Crystal	Symmetry	Case	Method	Remark	Surface energy [J/m²]
Zr$_{2}$VN$_{2}$ (1 1 0)	C2/m	12.3 Å thick film	LDA	doubtful: it includes the strain energy of another functional's geometry	3.14
V$_{2}$Pd (1 0 0)	P4/nmm	5.9 Å thick film	PET-OMat-S (machine-learned potential)	-	2.24
La3BiS2	P-3m1	(11-20) surface, 6.4 Å film	PET-OMAD-S (machine-learned potential)	-	0.75
CoAl$_{5}$ (10$\bar{1}$0)	P$\bar{3}$m1	9.7 Å thick film	r2SCAN	-	1.16
Nb2W8Mo	C2/m	(001) surface, 6.8 Å film	PET-MAD-S 1.6 (machine-learned potential)	-	3.60
Ag$_{3}$BrI$_{2}$ (0 1 0)	Imm2	6.7 Å thick film	PET-MAD-S 1.6 (machine-learned potential)	-	0.10
TiTe	Pnma	(001) surface, 10.0 Å film	r2SCAN+rVV10	doubtful: it includes the strain energy of another functional's geometry	1.07
YAlCO (11$\bar{2}$0)	R$\bar{3}$m	6.9 Å thick film	r2SCAN+D3(BJ)-ATM	-	1.98